First-principles data

formula  symmetry  method  remark  result
TiZnGaAl  Pmmm  r2SCAN  -  zz component of the Ti electric-field-gradient tensor in its principal axis system -0.60 ×10²¹ V/m²; EFG asymmetry parameter η at the Ti site 0.11; absolute value of eQV_zz/h at the titanium nucleus 3.59 MHz; highest-frequency Ti NQR line 0.768 MHz; zz component of the Zn electric-field-gradient tensor in its principal axis system 4.33 ×10²¹ V/m²; EFG asymmetry parameter η at the Zn site 0.50
KDyW2O8  C2/c  HSE06  4f levels left out  calculated smallest direct gap 5.19 eV; calculated band gap with SOC 5.13 eV; calculated SOC-corrected minimum direct gap 5.14 eV
Sr2Cu2Sn  Immm  r2SCAN  -  electronic density of states N(EF) with SO coupling 0.26 per eV per atom
AgCd2WO6  C2/m  r2SCAN  -  hole mass along the b-axis 6.1 m_0; hole effective mass at 11° from the c* axis 7.9 m_0; mh at 11° to [100] 17 m_0
LiYPd2P2  P-3m1  r2SCAN  -  Y 4d electron count per atom (filled states) 2.1; normalized first moment of the occupied Y 4d projected density of states about EF -2.89 eV; Pd 4d electron count per atom (filled states) 9.3; normalized first moment of the occupied Pd 4d projected density of states about EF -3.69 eV; P 3p electron count per atom (filled states) 3.9; normalized first moment of the occupied P 3p projected density of states about EF -3.81 eV
CaCoGe2  Cmcm  r2SCAN  -  ε′(633 nm) -2.8; ε″(633 nm) 9.8
Y4PSe2  R-3m  r2SCAN+rVV10  -  logarithmic derivative of the magnetic moment with respect to volume -0.44; inverse volume compressibility 73.6 GPa
TlPbCoCl5  C2/c  r2SCAN+U+rVV10  -  electron mass parallel to the b-axis 18 m_0; me* (4° from [100]) 19 m_0
KPaWO6  Imma  r2SCAN shifted to the HSE06 gap  -  na(589 nm) 2.08; nb(589 nm) 2.08; nc(589 nm) 2.09
ScMn2GeC  Cmcm  r2SCAN  -  zz component of the Sc electric-field-gradient tensor in its principal axis system 4.42 ×10²¹ V/m²; EFG asymmetry parameter η at the Sc site 0.22; absolute value of eQV_zz/h at the scandium nucleus 23.5 MHz; highest-frequency Sc NQR line 5.02 MHz; zz component of the Mn electric-field-gradient tensor in its principal axis system -6.32 ×10²¹ V/m²; EFG asymmetry parameter η at the Mn site 0.91
TiNb14V  P4/mmm  r2SCAN  -  atomic volume 17.8 Å³ per atom
BaFeMo2O8  C2/m  r2SCAN+U  -  O 2p electron count per atom (filled states) 4.8; normalized first moment of the occupied O 2p projected density of states about the VBM -4.18 eV